Simulation summary

1. Y2ScAu2 (P4/mbm): r²SCAN energy of formation -0.7 eV/atom